DFT results

[r2SCAN+rVV10] single Ru adatom on free-standing pristine monolayer h-BN under 6% biaxial tensile strain, saddle-point geometry for through-sheet diffusion: deformation energy of the sheet = 8.12 eV
[r2SCAN+rVV10] one Al atom on an unsupported 1H-MoS2 monolayer in which a single Mo is replaced with Nb, saddle-point geometry for through-sheet diffusion: deformation energy of the sheet = 6.41 eV
[rev-vdW-DF2] isolated Li atom on defective free-standing ML 1H-TaS2 (one V_S, upper S sublayer), saddle-point geometry for through-sheet diffusion: deformation energy of the sheet = 1.56 eV
[r2SCAN+rVV10] one Ar atom on free-standing graphene with a six-atom hole (one ring) whose 6 rim atoms each carry one H, at the transition state for passing through: sheet deformation energy = 0.85 eV, net spin magnetic moment μs = 0.00 μB
[r2SCAN+rVV10] isolated Pt atom on a suspended pristine 1T-ZrS2 monolayer, saddle-point geometry for through-sheet diffusion: deformation energy of the sheet = 2.68 eV
[r2SCAN+rVV10] single Au atom on freestanding monolayer 1H-WS2 with a V_W defect, saddle-point geometry for through-sheet diffusion: deformation energy of the sheet = 0.55 eV
[rev-vdW-DF2] one V atom on free-standing pristine monolayer 1H-TaS2, at the transition state for passing through: deformation energy of the sheet = 4.89 eV
[r2SCAN+rVV10] Al/h-BN (one Al atom, pristine unsupported monolayer), saddle-point geometry for through-sheet diffusion: deformation energy of the sheet = 10.84 eV